First-principles data

crystal, symmetry, case, functional, remark, result
Sr4PbTe5, I4/mmm, -, LAK, -, electron effective mass 0.20 mₑ
EuMgAl3, I-4m2, -, HISS, -, calculated E_g 0.00 eV
Mg6Pt2Ag, P-3m1, -, DFT-PBEsol, without LO-TO splitting, top zone-centre optical mode 317 cm-1
BaCu2O2, I41/amd, +3% uniaxial strain along [001], DFT-HSE06, -, calculated E_g 3.00 eV